DFT results

When Hg2SSe (P-4m2, no. 115) (-0.5% uniaxial strain along [001]) is calculated with PBEsol, the mean ε_trans is 0.219 %.
When berlinite AlPO4 (P3221) (+4.5% shear strain between [0001] and [11-20]) is calculated with PBE, the m_e* is 0.52 m₀.
When SnGeSeTe (Pmn2_1, no. 31) is calculated with rev-vdW-DF2, the maximum distance from Sn to its first-shell neighbors is 3.473 Å.
When cubic double perovskite Cs2AgInBr6 (at 1.5 GPa) is calculated with PBE, the volume is 33.6 Å^3/atom.
When Li2La2Si3O10 (I4/mmm, no. 139) is calculated with mBJ, the m_e* is 2.60 m₀.
When scandium indium nitride (Sc4InN5) (C2/m, no. 12) is calculated with LDA, the volume is 11.2 Å^3/atom.
When gallium aluminum nitride (GaAl6N7) (R3m, no. 160) (-1% biaxial strain in the (0001) plane) is calculated with PBEsol, the volume is 10.4 Å^3/atom.
When PtCu3 intermetallic (Pm-3m, no. 221) is calculated with MACE-MPA-0 (machine-learned potential), the volume is 13.0 Å^3/atom.